Calculated properties

| Formula | Space group | Method | Remark | Result |
|---|---|---|---|---|
| MnAs2 | #58 | GGA-PBEsol | - | volume per atom 15.3 Å3/atom |
| Ti2AgAl3 | #156 | GGA-PBEsol | - | elastic modulus C33 232.8 GPa; elastic modulus C44 35.70 GPa; ν (Hill average) 0.343; polycrystalline longitudinal sound velocity 5.668 km s⁻¹; vt (polycrystal) 2.773 km s⁻¹; θD from the mean sound velocity 364.7 K |
| CoNi2 | Fmmm | GGA-PBEsol | - | volume per atom 10.4 Å3/atom |
| MgCd2ZnS4 | #160 | GAM | - | θD from the mean sound velocity 271.0 K |
| ordered Ga0.5Al0.5S | #187 | rVV10 | - | lowest optical phonon frequency at Γ (imaginary shown as negative) 27.33 cm^-1 |
| BaAuSiGe2 | I4mm | HSE06 | - | heat of formation -0.43 eV/atom |
| Li2LaBiS4 | #10 | PET-MAD-S 1.6+D3(BJ) (machine-learned potential) | - | incompressibility 49 GPa |
| Ru2CoPtNi2Al6 | I4mm | optB88-vdW | doubtful: it includes the strain energy of another functional's geometry | heat of formation -0.73 eV/atom |